First-principles data

With LC-ωPBE-D3(BJ)/SMD//B3LYP-D4, we obtain for aqueous-phase scission of the germanium–oxygen bond in GeCl(OH)2-OGeH3 (a molecular model for GeO2) by the F⁻ ion (1 M etchant, 3 more waters treated explicitly, associative channel) (remark: this method missed its lab check) a Δ‡G at 25 °C (greatest increase from the reactants or any preceding local minimum) of 64.1 kJ/mol and a log10 of the Eyring rate constant per bond (s⁻¹) at 25 °C and 1 M etchant of 1.6. Calculations on Nb on In's site in zinc-blende InAs (space group F-43m) with DFT-HSE06 (remark: a charge may not be stable; this method missed its lab check) yield a highest stable charge q of 2 e. Calculations on Hf0.5Zr0.5O2, tetragonal, S.G. P42/nmc (-3% biaxial strain relative to the polar phase's (001) plane, lowest-energy orientation for this phase, one Hf16Zr16O64 SQS cell) with r2SCAN+rVV10 (remark: this method missed its lab check) yield a mean static dielectric constant at fixed strain of 44.4, a static εzz at fixed strain (z along both the film normal and the fourfold axis) of 17.1, a lowest principal static dielectric constant at constant strain of 17.1, an ε2^S (static, ε1^S ≤ ε2^S ≤ ε3^S, principal values) of 51.1 and a maximum principal static dielectric constant, strain-clamped of 64.8. With HSE06 ΔSCF, we obtain for a Si atom (bonded to 1 H at 1.49 Å, 1 O at 1.64 Å and 2 Si at 2.33 Å; 1.2 Å into the Si from the interface) in a stack of SiO2 on Si(001) (remark: atoms' shifts narrowly missed their lab check; one small model of the interface; the frozen core made Si's shifts 12% too large in test molecules) a silicon 2p binding energy minus its average over the interior of the Si layer of 0.97 eV. With DFT-r2SCAN, we obtain for a Si dangling bond (backed by two O and one Si) with added H near the interface of SiO2 on Si0.75Ge0.25(110) strained to Si (1.4 Å deep in a-SiO2, measured from interface 1) (remark: one site in one model; a lower structure may be missing; the same calculation in HSE06 missed its lab check) a binding energy (positive if bound) relative to interstitial H 9.5 Å into the Si0.75Ge0.25 (Fermi level at the VBM of Si0.75Ge0.25) of 2.70 eV, a binding energy (positive if bound) relative to interstitial H 9.5 Å into the Si0.75Ge0.25 (Fermi level at mid-gap of Si0.75Ge0.25) of 3.03 eV and a binding energy (positive if bound) relative to interstitial H 9.5 Å into the Si0.75Ge0.25 (Fermi level at the CBM of Si0.75Ge0.25) of 2.76 eV. With transition-state theory on ωB97M(2)//PBE0-D3(BJ), we obtain for the gas-phase reaction BCl3 + H2O → BCl2(OH) + HCl (remark: not checked against measurements; the barrier from the reactants' complex may be much higher) a log10 of the pseudo-first-order rate coefficient (s⁻¹) at 200 °C under 100 Pa of the co-reactant of -2.1, a log10 of the pseudo-first-order rate coefficient (s⁻¹) at 300 °C under 100 Pa of the co-reactant of -1.2 and a log10 of the pseudo-first-order rate coefficient (s⁻¹) at 400 °C under 100 Pa of the co-reactant of -0.5. Calculations on the reaction SiBrCH3* → SiCH3* + Br* on Si-terminated C49-TiSi2(021) (axes a < c < b) with optB88-vdW//rev-vdW-DF2 (remark: the same calculation in rev-vdW-DF2 missed its lab check; the saddle is mainly another motion than the bond's breaking) yield an energy barrier for the surface reaction from the adsorbed initial state of 0.30 eV. Calculations on a two-atom system of uncharged Ca and Rb in free space (lowest-energy state found, μ > 0 for Rb(δ+) polarity) with scalar-relativistic r2SCAN yield an electric dipole moment at an internuclear distance of 2 Å of 2.13 D, an electric dipole moment at an internuclear distance of 2.2 Å of 3.35 D, an electric dipole moment at an internuclear distance of 2.4 Å of 4.15 D, an electric dipole moment at an internuclear distance of 2.6 Å of 4.65 D, an electric dipole moment at an internuclear distance of 2.8 Å of 4.98 D and an electric dipole moment at an internuclear distance of 3 Å of 5.24 D. With r2SCAN + transition-state theory with a kT/h prefactor, we obtain for an O vacancy near the interface of amorphous HfO2 on amorphous InGaZn4O7 (6.7 Å into the amorphous InGaZn4O7 from interface 1, total charge +1, reaction: H in the O vacancy → the vacancy + H on a nearby anion) (remark: one path at one site in one model; the products have a lower arrangement; not checked against measurements) a common logarithm of the zero-point-corrected back-reaction rate in s⁻¹ at 125 °C of 9.0 and a common logarithm of the zero-point-corrected back-reaction rate in s⁻¹ at 400 °C of 10.8. Calculations on an O vacancy near the interface of amorphous Al2O3 on amorphous InGaZnO4 (2.4 Å into the amorphous InGaZnO4 from interface 1, total charge +2, reaction: H in the O vacancy + H on a nearby anion → the vacancy + H2) with HISS + transition-state theory with a kT/h prefactor (remark: one path at one site in one model; the reactants have a lower arrangement; not checked against measurements) yield a lg(kf/s⁻¹), ZPE-corrected, at 125 °C of -1.6 and a lg(kf/s⁻¹), ZPE-corrected, at 400 °C of 4.6. Calculations on the detachment of trimethylenemethane from Ru(tmm)(CO)3 to form Ru(CO)3 on Ru(0001) (reactant and both products adsorbed) (tmm: trimethylenemethane) with rev-vdW-DF2 (remark: DFT didn't follow the whole path) yield a stretched Ru-C bond length in the TS geometry (bond breaking) of 2.17 Å, an absolute value of the transition-state imaginary frequency, frozen slab of 141 1/cm, a q_Bader(ads) at the TS of -1.18 e and a ΔZPE‡ (forward) of -0.06 eV. Calculations on an O atom (bonded to 2 In, 1 Ga and 1 Zn at 1.89 to 2.64 Å) in amorphous In-Ga-Zn oxide (In:Ga:Zn = 1:2:1) (defect-free, quenched sample 4) with DFT-r2SCAN (remark: such values missed their lab check; a learned potential made the glass) yield a C_Q (e²qQ/h) of ¹⁷O of 5.05 MHz and a ηQ of 0.29. With r2SCAN+SOC, we obtain for rock-salt YS (space group Fm-3m) (remark: not checked against measurements) a product of bulk resistivity and electron mean free path, ρ₀λ, for constant mean free path of 10.0 ×10⁻¹⁶ Ω m². Calculations on the reaction Mo(CO)6 → Mo(CO)5* + CO at a full inhibitor layer of ethanol (bound by EtOH + OH* → C2H5O* + H2O; 5.4 per nm²), less one molecule per cell, on a-Al2O3 (7.2 OH/nm²) (1.11 nm² supercell, gas pressure 10 Pa) with transition-state theory on optB88-vdW//r2SCAN+rVV10 (remark: not checked against measurements; an unconfirmed saddle; one patch of a glass that a learned potential made; the slab has a lower form; with estimated vibrations) yield a lg(k/s⁻¹) for the reaction starting from the adsorbed state, 250 °C of -17.5. With DFT-PBEsol, we obtain for the band of the symmetric N-H stretch of NH2 bonded to Hf (one mode per cell) at the reacting site after the step N-HfCl3* + NH3 → N-HfCl2(NH2)* + HCl (earlier: HfCl4 binds at N-H and loses Cl as HCl) on β-Si3N4(0001) with NH2 and NH coverages of 6.0 and 6.0 nm⁻² (lateral cell size 1.5 nm²) (remark: such values missed their lab check in r2SCAN+rVV10; the product may have lower forms) a harm. freq. of 3357 1/cm. Calculations on Al5W (space group P6322) with DFT-r2SCAN (remark: not checked against measurements) yield a SF, summed over both spins of 12.4 Å⁻², a mean Fermi velocity vF of 8.21 ×10⁵ m/s and a density of states at the Fermi level of 0.153 states/(eV atom).